Relaxed structures from a DFT study of interstitial H near the interface of HfO2 on GaAs(110)

They can include metastable forms and reference structures, such as a clean host or a free molecule. Learned potentials proposed many of the starting structures, and made any amorphous part.

A periodic cell (As48Ga48H5Hf39O78, charge +1), relaxed in r2SCAN:
218
Lattice="11.3358 0 0 0 12.0234 0 -0.0142 0.5917 27.5038" pbc="T T T"
Ga 8.236 2.242 0.139
As 1.241 0.105 0.293
As 6.931 4.352 0.262
Ga 2.829 2.05 0.425
As 1.309 4.04 0.416
Ga 8.69 10.36 0.511
Ga 2.667 10.161 0.575
Ga 8.502 6.159 0.651
As 1.305 8.08 0.714
As 7.335 8.31 0.655
Ga 2.627 6.019 0.804
Ga 5.847 0.179 2.197
As 9.826 2.169 2.206
Ga 0.027 0.221 2.409
As 4.297 2.11 2.402
Ga 5.671 4.155 2.405
As 4.312 10.237 2.371
Ga 11.312 4.086 2.462
As 4.328 6.189 2.495
Ga 5.694 8.231 2.507
As 9.956 6.138 2.569
As 9.968 10.246 2.565
Ga 11.262 8.197 2.701
As 7.079 0.165 4.346
Ga 8.513 2.151 4.316
As 1.437 0.208 4.428
Ga 2.922 2.155 4.443
As 1.467 4.147 4.408
As 7.081 4.143 4.416
Ga 2.87 10.235 4.409
Ga 2.864 6.176 4.489
Ga 8.471 6.153 4.513
As 7.101 8.192 4.498
Ga 8.496 10.216 4.513
As 1.476 8.199 4.552
As 9.929 2.178 6.342
Ga 5.688 0.17 6.374
Ga 0.028 4.171 6.4
Ga 5.682 4.165 6.446
As 4.254 10.205 6.432
Ga 0.019 0.185 6.455
As 4.274 2.164 6.472
As 4.28 6.178 6.488
As 9.937 6.176 6.468
Ga 0.017 8.188 6.529
Ga 5.671 8.201 6.483
As 9.947 10.195 6.489
Ga 8.512 2.181 8.359
As 1.456 4.185 8.386
As 7.089 4.177 8.45
Ga 2.832 10.21 8.448
As 7.116 12.182 8.364
Ga 2.842 2.163 8.472
Ga 2.864 6.188 8.502
Ga 8.507 6.185 8.466
As 1.446 8.18 8.511
As 7.094 8.2 8.477
Ga 8.542 10.185 8.503
As 1.408 12.202 8.489
As 9.971 2.203 10.34
Ga 5.672 12.189 10.338
Ga 0.058 4.199 10.372
Ga 5.628 4.176 10.442
As 4.238 2.154 10.483
As 4.261 6.206 10.528
As 9.927 6.173 10.458
Ga 0.048 8.142 10.529
Ga 5.646 8.233 10.462
As 4.2 10.216 10.468
As 9.992 10.159 10.512
Ga 0.015 12.208 10.54
As 7.27 12.185 12.208
Ga 8.489 2.277 12.257
As 1.516 4.172 12.338
As 7.025 4.194 12.442
Ga 8.381 6.215 12.366
As 7.019 8.23 12.469
Ga 8.563 10.122 12.498
Ga 2.735 10.21 12.49
Ga 2.902 2.134 12.581
As 1.455 8.114 12.566
As 1.364 12.232 12.634
Ga 2.966 6.144 12.655
Ga 5.657 12.108 13.923
As 10.01 2.329 14.213
Ga 11.318 4.488 14.157
As 9.669 6.237 14.416
Ga 11.176 8.194 14.408
As 4.142 10.234 14.414
Ga 5.686 4.168 14.524
Ga 5.642 8.256 14.523
As 4.331 2.071 14.57
Ga 11.126 12.22 14.617
As 9.793 10.188 14.682
As 4.291 6.19 14.768
H 8.956 2.375 15.302
O 1.15 5.035 15.447
O 6.482 11.694 15.583
H 6.585 8.49 15.748
O 7.02 4.138 15.959
O 0.41 8.022 16.317
O 0.08 0.729 16.521
Hf 4.359 11.95 16.601
Hf 8.332 5.62 16.736
Hf 1.573 6.266 16.813
O 8.673 7.89 17.216
O 9.063 3.824 17.317
Hf 10.244 9.066 17.317
O 6.539 6.315 17.443
Hf 7.216 11.615 17.368
O 3.084 1.208 17.483
O 5.856 1.208 17.461
O 2.72 10.771 17.484
Hf 10.391 2.335 17.627
Hf 6.924 2.877 17.611
O 3.245 7.516 17.641
O 8.545 1.306 17.704
O 2.895 4.939 17.718
O 5.364 10.526 17.76
O 8.957 10.644 17.791
O 5.099 3.796 17.866
Hf 4.641 5.97 18.006
O 0.251 5.565 18.059
Hf 1.3 12.218 18.062
O 1.086 2.482 18.213
Hf 3.211 3.046 18.38
Hf 3.707 9.325 18.476
O 0.024 10.461 18.693
O 8.725 5.959 18.757
Hf 7.437 7.587 18.933
O 10.818 0.967 19.143
O 10.635 7.967 19.069
O 5.292 7.778 19.244
Hf 9.34 11.693 19.545
O 7.25 11.791 19.483
Hf 10.56 5.958 19.645
O 7.155 3.247 19.651
O 10.437 3.497 19.683
O 2.146 9.111 19.87
O 7.709 9.285 19.913
O 1.92 0.679 20.01
O 4.343 2.148 20.05
O 4.907 5.249 19.989
O 2.256 3.759 20.06
O 4.217 10.389 20.225
Hf 0.723 2.422 20.437
Hf 0.157 9.196 20.381
Hf 6.297 10.501 20.662
O 7.261 6.831 20.834
O 8.908 1.27 20.915
Hf 8.783 3.431 20.897
Hf 5.524 3.473 20.948
O 0.674 6.405 21.059
O 10.121 10.66 21.109
Hf 3.494 0.598 21.246
O 9.418 5.311 21.25
Hf 5.271 6.82 21.26
O 3.294 7.084 21.448
Hf 2.28 5.19 21.552
O 5.426 12.111 21.645
O 10.05 8.072 21.7
Hf 3.129 9.179 21.743
O 5.301 8.842 21.888
O 0.13 1.298 22.137
O 0.895 3.713 22.114
O 7.222 4.348 22.11
O 1.143 8.943 22.242
O 4.109 4.289 22.25
O 7.569 10.908 22.367
O 2.876 1.878 22.587
Hf 8.183 6.286 22.586
O 3.051 11.07 22.587
O 5.928 2.329 22.712
Hf 9.6 0.877 22.758
O 9.323 2.965 22.82
Hf 9.21 9.596 22.764
Hf 0.217 7.269 23.065
O 5.899 6.507 23.187
O 1.784 5.894 23.384
O 7.748 8.294 23.351
Hf 6.245 12.274 23.438
O 9.995 6.09 23.643
Hf 0.939 2.469 23.732
O 10.06 11.2 23.809
Hf 7.564 3.194 23.942
Hf 5.794 8.659 23.926
O 3.536 8.785 23.933
O 7.917 1.153 24.032
Hf 4.224 3.057 23.962
O 10.279 8.637 24.203
O 5.509 10.609 24.309
O 4.562 0.977 24.503
O 7.831 5.293 24.493
Hf 3.356 11.436 24.567
O 1.63 12.485 24.629
O 10.607 1.55 24.736
O 2.417 3.236 24.822
O 4.016 5.047 24.799
O 0.165 4.217 24.875
O 5.93 3.531 25.016
H 9.98 2.188 25.222
Hf 5.828 5.686 25.207
O 0.902 7.29 25.172
Hf 2.043 5.271 25.295
O 0.989 9.897 25.334
Hf 9.81 5.1 25.379
Hf 11.292 11.602 25.424
O 5.678 7.621 25.573
O 8.925 3.268 25.727
Hf 2.587 8.542 25.676
Hf 10.746 8.539 26.113
O 3.426 10.336 26.299
O 3.126 6.768 26.425
O 9.743 6.783 26.574
O 10.023 10.4 26.616
H 3.863 2.623 26.765
H 6.428 8.886 26.959
As 7.046 0.691 27.486

A periodic cell (As48Ga48H5Hf39O78, charge +1), relaxed in r2SCAN:
218
Lattice="11.3358 0 0 0 12.0234 0 -0.0142 0.5917 27.5038" pbc="T T T"
As 7.057 0.127 0.012
Ga 8.203 2.292 0.083
As 1.263 0.095 0.301
As 6.918 4.414 0.276
Ga 2.958 1.893 0.435
Ga 8.701 10.398 0.495
Ga 2.688 10.157 0.59
Ga 8.486 6.226 0.702
As 1.29 8.099 0.733
As 7.32 8.36 0.683
As 1.656 3.978 0.885
Ga 2.72 6.149 0.85
Ga 5.906 0.17 2.238
As 9.827 2.187 2.198
Ga 0.037 0.245 2.418
As 4.368 2.1 2.431
Ga 5.701 4.185 2.42
As 4.322 10.261 2.399
As 4.376 6.232 2.562
As 9.974 6.154 2.598
Ga 5.724 8.278 2.557
As 9.978 10.265 2.562
Ga 11.291 4.076 2.654
Ga 11.272 8.217 2.736
Ga 8.536 2.165 4.324
As 1.445 0.223 4.438
As 7.115 0.169 4.384
As 7.101 4.155 4.435
Ga 2.883 10.255 4.43
Ga 2.941 2.158 4.459
As 1.494 4.162 4.529
Ga 2.876 6.204 4.535
Ga 8.49 6.166 4.541
As 7.135 8.214 4.533
Ga 8.535 10.23 4.535
As 1.487 8.222 4.58
Ga 5.707 0.177 6.397
As 9.941 2.19 6.361
As 4.269 10.217 6.448
Ga 0.035 0.202 6.472
As 4.295 2.171 6.484
Ga 0.035 4.181 6.486
Ga 5.697 4.175 6.462
As 4.302 6.193 6.517
As 9.951 6.187 6.497
Ga 5.691 8.217 6.507
As 9.973 10.208 6.511
Ga 0.032 8.198 6.558
Ga 8.521 2.186 8.375
As 1.478 4.191 8.437
As 7.129 12.187 8.383
As 1.423 0.186 8.499
Ga 2.859 2.167 8.485
As 7.101 4.184 8.463
Ga 2.881 6.197 8.528
Ga 8.515 6.193 8.486
As 1.463 8.187 8.531
As 7.108 8.21 8.497
Ga 2.845 10.217 8.461
Ga 8.557 10.192 8.518
As 9.983 2.206 10.348
Ga 0.067 4.201 10.402
Ga 5.683 12.192 10.353
As 4.251 2.155 10.492
Ga 5.635 4.18 10.451
As 4.271 6.21 10.547
As 9.939 6.175 10.471
Ga 0.059 8.144 10.543
Ga 5.653 8.238 10.475
As 4.21 10.22 10.477
As 10.006 10.162 10.52
Ga 0.026 12.211 10.546
As 7.284 12.185 12.212
Ga 8.493 2.28 12.258
As 1.527 4.168 12.353
As 7.033 4.196 12.441
Ga 8.386 6.216 12.369
As 7.028 8.231 12.471
Ga 8.569 10.121 12.499
Ga 2.739 10.204 12.493
Ga 2.91 2.131 12.586
As 1.458 8.112 12.577
As 1.373 12.228 12.631
Ga 2.971 6.143 12.672
Ga 5.667 12.106 13.921
As 10.017 2.33 14.208
Ga 11.318 4.493 14.157
As 9.668 6.237 14.417
Ga 11.17 8.195 14.411
As 4.156 10.228 14.405
Ga 5.687 4.163 14.517
Ga 5.654 8.252 14.522
As 4.341 2.067 14.564
Ga 11.121 12.209 14.591
As 9.783 10.187 14.677
As 4.307 6.187 14.768
H 8.96 2.364 15.295
O 1.166 5.056 15.419
O 6.481 11.687 15.583
H 6.594 8.49 15.746
O 7.01 4.13 15.95
O 0.399 8.025 16.31
O 0.069 0.704 16.477
Hf 4.366 11.933 16.594
Hf 8.315 5.613 16.726
Hf 1.552 6.265 16.814
O 8.654 7.895 17.209
O 9.053 3.824 17.296
Hf 10.234 9.066 17.318
O 3.065 1.192 17.433
O 6.514 6.307 17.432
Hf 7.231 11.614 17.364
O 5.838 1.193 17.464
O 2.724 10.749 17.455
O 8.509 1.316 17.648
Hf 10.368 2.318 17.57
Hf 6.905 2.867 17.606
O 3.227 7.505 17.617
O 2.872 4.929 17.701
O 5.074 3.793 17.832
O 5.368 10.507 17.761
O 8.978 10.662 17.806
O 0.215 5.54 18.025
Hf 4.617 5.948 17.994
Hf 1.285 12.184 18.015
O 1.057 2.478 18.153
Hf 3.199 3.024 18.346
Hf 3.703 9.307 18.453
O 8.698 5.952 18.743
O 0.068 10.417 18.665
Hf 7.413 7.576 18.912
O 10.625 7.936 19.049
O 10.789 0.943 19.079
O 5.255 7.775 19.233
O 7.252 11.796 19.473
O 7.121 3.218 19.647
Hf 10.536 5.921 19.625
Hf 9.323 11.696 19.591
O 10.396 3.482 19.654
O 1.929 0.676 19.925
O 2.161 9.072 19.86
O 7.691 9.28 19.878
O 4.331 2.132 20.012
O 2.236 3.746 20.015
O 4.875 5.223 19.99
O 4.185 10.447 20.197
Hf 0.69 2.403 20.349
Hf 0.157 9.154 20.355
Hf 6.287 10.486 20.636
O 7.227 6.83 20.814
Hf 8.751 3.399 20.9
O 8.918 1.257 20.953
Hf 5.496 3.446 20.972
O 0.651 6.35 21.044
Hf 3.539 0.49 21.117
O 10.122 10.587 21.071
O 9.397 5.285 21.228
Hf 5.231 6.811 21.235
Hf 2.245 5.117 21.549
O 3.261 7.048 21.489
O 5.474 12.142 21.588
O 10.026 8.029 21.685
Hf 3.099 9.154 21.733
O 5.262 8.847 21.857
O 0.149 1.18 21.954
O 0.927 3.593 22.1
O 7.187 4.348 22.093
O 1.122 8.907 22.228
O 4.061 4.227 22.263
O 7.539 10.857 22.329
Hf 8.162 6.263 22.547
O 3.077 11.043 22.538
O 2.981 1.74 22.561
O 5.916 2.332 22.741
Hf 9.191 9.587 22.731
Hf 9.661 0.926 22.845
O 9.287 2.99 22.824
Hf 0.167 7.237 23.051
O 5.806 6.531 23.17
O 7.736 8.265 23.325
O 1.703 5.835 23.375
Hf 6.27 12.295 23.397
Hf 1.159 2.104 23.549
O 9.959 6.045 23.645
O 10.024 11.165 23.797
Hf 5.806 8.636 23.89
Hf 4.209 3.034 24.003
Hf 7.578 3.2 23.996
O 3.524 8.873 23.96
O 7.919 1.148 24.053
O 10.244 8.612 24.183
O 5.564 10.602 24.279
O 7.72 5.358 24.441
O 4.607 0.941 24.521
O 10.818 1.472 24.527
Hf 3.494 11.315 24.534
O 1.765 12.357 24.626
O 2.284 3.283 24.704
O 3.976 5.024 24.802
O 5.903 3.54 25.035
O 0.921 7.351 25.13
Hf 5.772 5.697 25.191
Hf 1.982 5.322 25.267
O 0.967 9.906 25.358
Hf 11.303 11.685 25.383
O 0.109 4.605 25.45
Hf 9.64 5.225 25.457
O 5.643 7.641 25.561
Hf 2.558 8.56 25.686
O 8.766 3.393 25.764
Hf 10.741 8.628 26.078
O 3.441 10.323 26.329
O 3.072 6.761 26.455
O 9.685 6.91 26.621
O 10.017 10.471 26.601
H 3.865 2.624 26.681
H 6.41 8.865 26.988
H 0.674 4.737 27.239

A periodic cell (As48Ga48H5Hf39O78, net moment 1 μB), relaxed in r2SCAN:
218
Lattice="11.3358 0 0 0 12.0234 0 -0.0142 0.5917 27.5038" pbc="T T T"
As 6.983 0.01 0.002
As 6.822 4.509 0.261
As 1.365 0.071 0.35
Ga 2.9 2.03 0.439
As 1.395 4.018 0.43
Ga 8.634 10.297 0.503
Ga 8.562 6.132 0.643
Ga 2.727 10.118 0.598
As 1.315 8.07 0.73
As 7.329 8.233 0.699
Ga 2.654 6.031 0.789
Ga 5.872 0.155 2.223
As 9.865 2.118 2.16
Ga 0.084 0.189 2.415
As 4.334 2.086 2.432
Ga 0.022 4.04 2.426
Ga 5.702 4.12 2.421
As 4.357 10.194 2.403
As 4.349 6.168 2.498
As 9.974 10.231 2.546
As 10.001 6.097 2.57
Ga 5.727 8.188 2.553
Ga 11.275 8.184 2.698
Ga 8.543 2.114 4.275
As 7.11 0.133 4.362
As 1.467 0.169 4.448
As 1.479 4.112 4.407
As 7.121 4.116 4.418
Ga 2.901 10.198 4.417
Ga 2.941 2.127 4.451
Ga 2.875 6.142 4.485
Ga 8.514 6.122 4.509
As 7.147 8.162 4.524
Ga 8.537 10.191 4.511
As 1.491 8.175 4.554
As 9.95 2.153 6.323
Ga 5.713 0.149 6.38
Ga 0.051 4.144 6.4
Ga 5.708 4.144 6.442
As 4.282 10.18 6.442
Ga 0.047 0.164 6.463
As 4.298 2.144 6.478
As 4.299 6.156 6.483
As 9.966 6.152 6.474
Ga 0.045 8.166 6.537
Ga 5.699 8.176 6.491
As 9.975 10.174 6.497
Ga 8.535 2.165 8.345
As 1.478 4.168 8.386
As 7.11 4.162 8.449
As 7.136 12.167 8.372
Ga 2.867 2.149 8.476
Ga 2.888 6.171 8.501
Ga 8.53 6.168 8.465
As 1.47 8.166 8.52
As 7.115 8.184 8.486
Ga 2.857 10.196 8.454
Ga 8.564 10.169 8.505
As 1.431 12.188 8.498
As 9.989 2.194 10.331
Ga 5.692 12.182 10.348
Ga 0.078 4.189 10.37
Ga 5.646 4.169 10.442
As 4.256 2.147 10.487
As 4.276 6.199 10.528
As 9.947 6.164 10.458
Ga 0.068 8.135 10.537
Ga 5.662 8.226 10.464
As 4.217 10.21 10.477
As 10.011 10.152 10.514
Ga 0.036 12.2 10.546
Ga 8.507 2.279 12.249
As 7.286 12.187 12.217
As 1.531 4.172 12.337
As 7.041 4.194 12.438
Ga 8.395 6.215 12.361
As 7.036 8.232 12.463
Ga 8.578 10.125 12.498
Ga 2.748 10.209 12.501
Ga 2.916 2.132 12.583
As 1.463 8.116 12.578
As 1.375 12.231 12.643
Ga 2.978 6.146 12.658
Ga 5.674 12.112 13.938
As 10.024 2.349 14.203
Ga -0.006 4.511 14.152
As 9.673 6.251 14.413
Ga 11.175 8.21 14.421
As 4.16 10.237 14.419
Ga 5.693 4.174 14.52
Ga 5.657 8.258 14.515
As 4.345 2.075 14.565
Ga 11.125 12.236 14.624
As 9.791 10.205 14.679
As 4.307 6.196 14.757
H 8.968 2.401 15.288
O 1.17 5.089 15.418
O 6.484 11.703 15.6
H 6.607 8.492 15.731
O 7.013 4.153 15.952
O 0.392 8.05 16.321
O 0.067 0.739 16.509
Hf 4.356 11.959 16.62
Hf 8.315 5.649 16.733
Hf 1.548 6.288 16.828
O 8.65 7.927 17.208
O 9.055 3.857 17.301
Hf 10.227 9.1 17.335
O 6.514 6.335 17.426
Hf 7.222 11.648 17.39
O 3.065 1.223 17.465
O 5.836 1.229 17.466
O 2.714 10.782 17.477
Hf 10.372 2.363 17.63
Hf 6.907 2.9 17.615
O 3.217 7.527 17.626
O 8.51 1.35 17.675
O 2.869 4.955 17.714
O 5.073 3.818 17.842
O 5.357 10.548 17.786
O 8.969 10.697 17.812
O 0.205 5.566 18.033
Hf 4.62 5.979 18.002
Hf 1.28 12.223 18.056
O 1.063 2.504 18.189
Hf 3.194 3.055 18.378
Hf 3.683 9.331 18.484
O 8.695 5.987 18.742
O 0.046 10.458 18.691
Hf 7.404 7.612 18.922
O 10.792 0.975 19.123
O 10.607 7.975 19.059
O 5.26 7.8 19.226
O 7.239 11.839 19.494
Hf 10.527 5.962 19.636
Hf 9.315 11.731 19.61
O 7.135 3.257 19.65
O 10.398 3.506 19.666
O 2.132 9.103 19.867
O 7.67 9.324 19.866
O 1.916 0.712 19.977
O 4.324 2.175 20.039
O 2.236 3.783 20.044
O 4.902 5.267 19.974
O 4.175 10.42 20.224
Hf 0.697 2.448 20.421
Hf 0.14 9.187 20.384
Hf 6.26 10.524 20.646
O 7.237 6.868 20.822
Hf 8.756 3.431 20.924
O 8.916 1.292 20.963
Hf 5.509 3.49 20.964
O 0.65 6.431 21.028
O 10.115 10.65 21.111
Hf 3.472 0.614 21.236
O 9.391 5.323 21.23
Hf 5.244 6.837 21.252
O 3.272 7.102 21.444
Hf 2.245 5.205 21.544
O 5.407 12.148 21.617
O 10.024 8.085 21.694
Hf 3.103 9.201 21.752
O 5.274 8.867 21.867
O 0.147 1.308 22.06
O 0.865 3.732 22.096
O 7.19 4.377 22.106
O 4.081 4.31 22.235
O 1.121 8.954 22.242
O 7.507 10.885 22.345
O 2.871 1.893 22.587
Hf 8.16 6.3 22.577
O 3.03 11.1 22.584
O 5.914 2.353 22.715
O 9.281 3.022 22.846
Hf 9.183 9.623 22.77
Hf 9.655 0.923 22.859
Hf 0.178 7.277 23.063
O 5.862 6.54 23.17
O 7.727 8.304 23.344
O 1.747 5.91 23.364
Hf 6.233 12.302 23.416
O 9.967 6.088 23.625
Hf 0.945 2.445 23.718
Hf 5.782 8.702 23.905
O 3.51 8.828 23.923
O 9.98 11.195 23.855
Hf 4.199 3.085 23.961
Hf 7.559 3.21 24
O 7.887 1.169 24.06
O 10.246 8.631 24.19
O 5.501 10.642 24.304
O 4.561 1.002 24.499
O 7.794 5.337 24.48
O 10.695 1.526 24.556
Hf 3.351 11.46 24.574
O 1.657 12.498 24.695
O 2.402 3.259 24.834
O 3.978 5.093 24.766
O 0.155 4.274 24.914
O 5.888 3.58 25.015
O 0.887 7.322 25.146
Hf 5.789 5.731 25.171
Hf 2.011 5.301 25.283
Hf 9.781 5.112 25.381
O 0.917 9.954 25.403
Hf 11.209 11.802 25.512
O 5.672 7.671 25.551
Hf 2.529 8.587 25.654
O 8.784 3.375 25.816
Hf 10.736 8.629 26.089
O 3.426 10.343 26.299
O 3.104 6.819 26.413
O 9.762 6.794 26.576
O 9.946 10.413 26.634
H 10.058 1.076 26.836
H 3.926 2.623 26.777
H 6.415 8.761 27.006
Ga 8.863 2.111 27.306

A periodic cell (As48Ga48H5Hf39O78, net moment 1 μB), relaxed in r2SCAN:
218
Lattice="11.3358 0 0 0 12.0234 0 -0.0142 0.5917 27.5038" pbc="T T T"
As 7.178 0.276 0.029
Ga 8.511 2.397 0.151
As 6.954 4.438 0.238
As 1.277 0.142 0.307
Ga 2.913 2.052 0.44
As 1.47 4.057 0.526
Ga 8.715 10.47 0.524
Ga 2.689 10.189 0.603
Ga 8.454 6.291 0.72
As 1.335 8.093 0.746
As 7.322 8.44 0.699
Ga 2.724 6.063 0.847
Ga 5.956 0.235 2.211
As 4.382 2.135 2.408
As 9.896 2.183 2.364
Ga 5.736 4.195 2.404
As 4.347 10.313 2.399
Ga 0.081 0.252 2.452
Ga 0.031 4.096 2.5
As 4.409 6.247 2.543
As 9.984 6.153 2.584
Ga 5.724 8.315 2.554
As 10.013 10.275 2.576
Ga 11.284 8.212 2.728
As 7.139 0.195 4.391
Ga 2.97 2.193 4.438
Ga 8.591 2.173 4.423
As 1.52 4.191 4.443
As 7.136 4.161 4.436
Ga 2.917 10.27 4.434
As 1.494 0.236 4.461
Ga 2.915 6.214 4.515
Ga 8.516 6.177 4.532
As 7.155 8.228 4.526
Ga 8.554 10.248 4.532
As 1.517 8.233 4.571
Ga 5.729 0.188 6.392
As 9.98 2.208 6.44
Ga 0.077 4.199 6.428
Ga 0.067 0.214 6.479
As 4.317 2.186 6.477
Ga 5.724 4.188 6.452
As 4.328 6.206 6.516
As 9.978 6.199 6.49
Ga 0.06 8.21 6.545
Ga 5.723 8.224 6.504
As 4.3 10.22 6.458
As 9.997 10.222 6.512
Ga 8.548 2.198 8.422
As 1.5 4.204 8.41
As 7.15 12.199 8.39
As 1.452 0.192 8.51
Ga 2.883 2.179 8.475
As 7.122 4.193 8.466
Ga 2.906 6.206 8.521
Ga 8.543 6.198 8.479
As 1.482 8.195 8.531
As 7.137 8.217 8.499
Ga 2.871 10.222 8.463
Ga 8.58 10.204 8.515
As 10.006 2.212 10.39
Ga 0.091 4.208 10.382
Ga 5.654 4.187 10.448
Ga 5.702 12.198 10.356
As 4.268 2.163 10.491
As 9.958 6.178 10.472
Ga 0.076 8.148 10.54
Ga 5.677 8.24 10.472
As 4.232 10.221 10.484
As 10.023 10.168 10.524
As 4.289 6.218 10.551
Ga 0.049 12.213 10.55
As 7.295 12.191 12.228
Ga 8.51 2.284 12.289
As 1.545 4.174 12.342
As 7.047 4.199 12.446
Ga 8.404 6.217 12.371
As 7.046 8.233 12.473
Ga 8.584 10.125 12.5
Ga 2.756 10.199 12.493
Ga 2.926 2.134 12.582
As 1.466 8.112 12.585
As 1.394 12.225 12.636
Ga 2.988 6.149 12.676
Ga 5.668 12.104 13.93
Ga 0.002 4.503 14.149
As 10.048 2.333 14.229
As 9.674 6.231 14.427
Ga 11.171 8.194 14.417
As 4.163 10.222 14.41
Ga 5.693 4.164 14.514
Ga 5.671 8.252 14.525
As 4.345 2.068 14.568
Ga 11.135 12.197 14.588
As 9.786 10.183 14.682
As 4.322 6.19 14.774
H 9.006 2.364 15.333
O 1.194 5.084 15.397
O 6.47 11.682 15.594
H 6.607 8.494 15.751
O 7.007 4.124 15.952
O 0.391 8.033 16.324
O 0.063 0.675 16.477
Hf 4.354 11.922 16.607
Hf 8.31 5.605 16.738
Hf 1.538 6.269 16.822
O 8.647 7.869 17.22
O 9.045 3.817 17.303
Hf 10.22 9.051 17.339
O 3.043 1.181 17.433
O 6.503 6.293 17.435
Hf 7.225 11.609 17.375
O 5.815 1.18 17.478
O 2.707 10.733 17.462
O 8.481 1.314 17.615
Hf 10.347 2.297 17.555
Hf 6.878 2.858 17.602
O 3.207 7.499 17.62
O 2.849 4.928 17.709
O 5.045 3.784 17.82
O 5.35 10.499 17.772
O 8.976 10.659 17.798
O 0.18 5.535 18.002
Hf 4.601 5.941 17.995
Hf 1.27 12.164 18.02
O 1.034 2.469 18.148
Hf 3.167 3.019 18.349
Hf 3.688 9.295 18.469
O 0.045 10.391 18.697
O 8.674 5.927 18.765
Hf 7.391 7.558 18.926
O 10.765 0.923 19.066
O 10.593 7.911 19.068
O 5.239 7.771 19.231
O 7.253 11.779 19.474
O 7.089 3.198 19.638
O 10.38 3.478 19.646
Hf 10.523 5.892 19.628
Hf 9.323 11.656 19.61
O 1.91 0.669 19.922
O 2.141 9.052 19.877
O 7.685 9.276 19.851
O 4.299 2.131 20
O 2.205 3.75 20.019
O 4.873 5.225 19.98
O 4.162 10.437 20.201
Hf 0.667 2.393 20.345
Hf 0.142 9.104 20.387
Hf 6.273 10.464 20.632
O 7.209 6.841 20.834
O 8.914 1.236 20.934
Hf 8.729 3.395 20.877
Hf 5.462 3.444 20.965
O 0.628 6.363 21.04
Hf 3.523 0.478 21.111
O 10.114 10.545 21.093
O 9.397 5.276 21.247
Hf 5.206 6.792 21.261
O 3.237 7.034 21.512
Hf 2.198 5.116 21.584
O 5.463 12.134 21.558
O 9.983 7.99 21.736
O 5.243 8.838 21.85
Hf 3.079 9.141 21.756
O 0.134 1.158 21.944
O 0.885 3.575 22.088
O 7.162 4.366 22.07
O 4.031 4.241 22.258
O 1.103 8.877 22.253
O 7.517 10.833 22.32
O 2.961 1.74 22.543
O 3.06 11.04 22.537
Hf 8.171 6.282 22.553
O 5.853 2.329 22.708
Hf 9.639 0.93 22.843
O 9.258 2.976 22.773
Hf 9.182 9.583 22.769
Hf 0.133 7.214 23.109
O 5.747 6.547 23.19
O 7.725 8.263 23.34
O 1.62 5.787 23.409
Hf 6.236 12.292 23.376
Hf 1.147 2.088 23.529
O 9.93 6.036 23.732
O 9.995 11.175 23.818
Hf 7.534 3.214 23.936
Hf 5.793 8.631 23.897
O 7.88 1.152 23.996
Hf 4.176 3.036 24.004
O 3.51 8.876 23.972
O 10.253 8.618 24.216
O 5.544 10.605 24.267
O 7.654 5.416 24.441
O 4.583 0.941 24.509
O 10.809 1.478 24.527
Hf 3.477 11.306 24.542
O 1.752 12.354 24.617
O 2.245 3.274 24.71
O 3.925 5.025 24.808
O 5.868 3.566 24.996
O 0.907 7.3 25.194
O 11.321 4.408 25.307
Hf 5.725 5.711 25.25
Hf 1.997 5.319 25.351
O 0.963 9.907 25.354
Hf 11.298 11.683 25.401
Hf 9.445 5.227 25.537
O 8.732 3.368 25.554
O 5.689 7.666 25.577
Hf 2.552 8.564 25.719
H 0.006 3.629 25.882
Hf 10.739 8.633 26.128
O 3.443 10.33 26.336
O 3.158 6.789 26.43
O 9.622 6.979 26.63
O 10.03 10.484 26.625
H 3.851 2.651 26.686
H 6.414 8.959 27.003
